Calculated properties

1. SrZnNF in P4/nmm: PBE enthalpy of formation -1.5 eV per atom
2. Al4P3As in Amm2: AM05 (remark: doubtful: it includes the strain energy of another functional's geometry) enthalpy of formation -0.5 eV per atom
3. PbZrO3 in P4mm: PBE (remark: doubtful: it includes the strain energy of another functional's geometry) enthalpy of formation -2.5 eV per atom
4. tantalum lead sulfide (TaPbS₂) in P6₃/mmc: PBE (remark: doubtful: it includes the strain energy of another functional's geometry) enthalpy of formation -0.9 eV per atom
5. Ge₂SSe in Cm: LAK (remark: doubtful: it includes the strain energy of another functional's geometry) enthalpy of formation 0.0 eV per atom
6. intermetallic CoPt₂Cu₃ in P3m1: WC (remark: doubtful: it includes the strain energy of another functional's geometry) enthalpy of formation 0.0 eV per atom
7. Cs₂Sn₂IBrCl₄ in P4/mmm, superlattice with 2/2 periodicity: PBE enthalpy of formation -1.4 eV per atom
8. HfWN2 in P-6m2: PBE enthalpy of formation -0.8 eV per atom
9. In₄P₂SbAs in P-4m2, superlattice with 1/1 periodicity: r²SCAN enthalpy of formation -0.3 eV per atom
10. NaLiTaNbO₆ in R3, superlattice with 1/1 periodicity: PBE (remark: doubtful: it includes the strain energy of another functional's geometry) enthalpy of formation -2.6 eV per atom
11. MgScAu6 in P-3m1, 2 + 2 superlattice: MACE-MPA-0 (machine-learned potential) enthalpy of formation -0.5 eV per atom
12. PdNiSTe in P3m1: PBE enthalpy of formation -0.2 eV per atom